compound & space group & system & method & remark & result \\
\hline
WSi$_2$ & - & (110) slab, thickness of about 11 Å, with substitution of the outermost W by Nb & PBEsol & - & near-Fermi-level density of states (DOS, window half-width ≈ 0.2 eV) 0.419 states/eV per atom \\
NiPt & #187 & (11$\bar{2}$0)-oriented surface, 8.2 Å thick & PBE & - & near-Fermi-level density of states (DOS, window half-width ≈ 0.2 eV) 1.513 states/eV per atom; spin polarization near the Fermi level -63.58 %; maximum spin magnetic moment on a single atom 0.907 μB \\
YCl & R-3m & sheet, 2 layers & rev-vdW-DF2 & - & near-Fermi-level density of states (DOS, window half-width ≈ 0.2 eV) 1.635 states/eV per atom \\
ZrTiNbN$_3$ & #44 & - & rev-vdW-DF2 & - & near-Fermi-level density of states (DOS, window half-width ≈ 0.2 eV) 0.402 states/eV per atom \\
orthorhombic Mo$_2$C & - & (010)-oriented surface, 12.1 Å thick & optB88-vdW & - & near-Fermi-level density of states (DOS, window half-width ≈ 0.2 eV) 0.666 states/eV per atom \\
WCo & P-6m2 & (11-20) surface, 4.0 Å film & RPBE & - & near-Fermi-level density of states (DOS, window half-width ≈ 0.2 eV) 1.126 states/eV per atom; spin polarization near the Fermi level -15.32 %; maximum spin magnetic moment on a single atom 1.239 μB \\
CoCu$_2$ & #139 & - & revPBE & - & near-Fermi-level density of states (DOS, window half-width ≈ 0.2 eV) 0.760 states/eV per atom; mean magnitude of the group velocity on the Fermi surface 3.756 10⁵ m/s; spin polarization near the Fermi level -60.73 %; maximum spin magnetic moment on a single atom 1.605 μB \\
rock-salt VC & Fm-3m & (001) surface, 14.4 Å film & revPBE & - & near-Fermi-level density of states (DOS, window half-width ≈ 0.2 eV) 0.575 states/eV per atom \\
FeCoNi & - & (001) slab, thickness ≈ 12 Å, indices referred to the ordered cell, Pd substituted for the outermost Fe & BLYP & - & near-Fermi-level density of states (DOS, window half-width ≈ 0.2 eV) 1.046 states/eV per atom; spin polarization near the Fermi level -71.83 %; maximum spin magnetic moment on a single atom 2.756 μB \\
FeCo$_2$Ni$_2$ & - & (100) slab, thickness ≈ 11 Å, indices referred to the ordered cell, Pt substituted for the outermost Co & PBEsol & - & near-Fermi-level density of states (DOS, window half-width ≈ 0.2 eV) 1.170 states/eV per atom; spin polarization near the Fermi level -57.90 %; maximum spin magnetic moment on a single atom 2.704 μB \\
HfSnS2Se2 & P2/m & - & PBE+D3(BJ) & doubtful & near-Fermi-level density of states (DOS, window half-width ≈ 0.2 eV) 0.146 states/eV per atom \\
TaMoCo2 & Pmmm & (110) surface, 4.3 Å film & PBEsol & - & near-Fermi-level density of states (DOS, window half-width ≈ 0.2 eV) 1.371 states/eV per atom \\
VAlO$_3$ & #148 & (0001)-oriented surface, 9.1 Å thick & PBE & - & near-Fermi-level density of states (DOS, window half-width ≈ 0.2 eV) 0.734 states/eV per atom; spin polarization near the Fermi level 100 %; maximum spin magnetic moment on a single atom 2.004 μB \\
IrCoAl$_2$ & #225 & - & RPBE & - & near-Fermi-level density of states (DOS, window half-width ≈ 0.2 eV) 0.393 states/eV per atom; mean magnitude of the group velocity on the Fermi surface 3.433 10⁵ m/s \\
PdNiGe$_2$ & #31 & (100)-oriented surface, 3.5 Å thick & PBE & - & near-Fermi-level density of states (DOS, window half-width ≈ 0.2 eV) 0.576 states/eV per atom \\
CoNiCu & #107 & - & r2SCAN & - & near-Fermi-level density of states (DOS, window half-width ≈ 0.2 eV) 0.731 states/eV per atom; mean magnitude of the group velocity on the Fermi surface 3.717 10⁵ m/s; spin polarization near the Fermi level -62.49 %; maximum spin magnetic moment on a single atom 1.961 μB \\
YCI & #12 & 2D sheet, 2 layers thick & PBE+rVV10L & - & near-Fermi-level density of states (DOS, window half-width ≈ 0.2 eV) 0.280 states/eV per atom \\
WMoSi4 & Cmmm & - & r2SCAN & doubtful & near-Fermi-level density of states (DOS, window half-width ≈ 0.2 eV) 0.068 states/eV per atom \\
CuPt-ordered Ga2AsSb & R3m & - & PBE & doubtful & near-Fermi-level density of states (DOS, window half-width ≈ 0.2 eV) 0.017 states/eV per atom \\
Ru & - & (111) slab, thickness of about 11 Å, with substitution of the outermost Ru by Co & PBEsol & - & near-Fermi-level density of states (DOS, window half-width ≈ 0.2 eV) 1.178 states/eV per atom; spin polarization near the Fermi level -16.17 %; maximum spin magnetic moment on a single atom 1.688 μB \\
Ce2O3 & P-3m1 & (0001) surface, 5.9 Å film & PBEsol & doubtful & near-Fermi-level density of states (DOS, window half-width ≈ 0.2 eV) 1.838 states/eV per atom \\
CuS2 & Pa-3 & (001) surface, 11.6 Å film & r2SCAN+D4 & - & near-Fermi-level density of states (DOS, window half-width ≈ 0.2 eV) 0.467 states/eV per atom \\
BaSn & Cmcm & (001) surface, 9.5 Å film & PBE & - & near-Fermi-level density of states (DOS, window half-width ≈ 0.2 eV) 0.939 states/eV per atom \\
HfTi$_2$ & #12 & (100)-oriented surface, 7.3 Å thick & r2SCAN & - & near-Fermi-level density of states (DOS, window half-width ≈ 0.2 eV) 1.677 states/eV per atom \\
SrN$_2$ & #139 & - & PBE & - & near-Fermi-level density of states (DOS, window half-width ≈ 0.2 eV) 0.523 states/eV per atom; mean magnitude of the group velocity on the Fermi surface 4.997 10⁵ m/s \\
CoNiGeSi & Pmm2 & - & r2SCAN & - & near-Fermi-level density of states (DOS, window half-width ≈ 0.2 eV) 0.497 states/eV per atom; mean magnitude of the group velocity on the Fermi surface 3.270 10⁵ m/s \\
TiMo2Si6 & C222 & (001) surface, 6.5 Å film & PBE & - & near-Fermi-level density of states (DOS, window half-width ≈ 0.2 eV) 0.585 states/eV per atom \\
ZnSiCS & #160 & 2D sheet, thickness 1 layer & LDA & - & near-Fermi-level density of states (DOS, window half-width ≈ 0.2 eV) 0.277 states/eV per atom \\
AuCu4Al5 & Cm & (010) surface, 4.1 Å film & r2SCAN & doubtful & near-Fermi-level density of states (DOS, window half-width ≈ 0.2 eV) 0.414 states/eV per atom \\
B20 MnSi & P213 & (001) surface, 6.8 Å film & PBEsol & - & near-Fermi-level density of states (DOS, window half-width ≈ 0.2 eV) 0.618 states/eV per atom; spin polarization near the Fermi level -33.65 %; maximum spin magnetic moment on a single atom 2.767 μB \\
CuTe & #225 & (110)-oriented surface, 7.6 Å thick & r2SCAN & - & near-Fermi-level density of states (DOS, window half-width ≈ 0.2 eV) 0.614 states/eV per atom \\
FePTe$_3$ & #12 & - & optB86b-vdW & doubtful & near-Fermi-level density of states (DOS, window half-width ≈ 0.2 eV) 0.590 states/eV per atom \\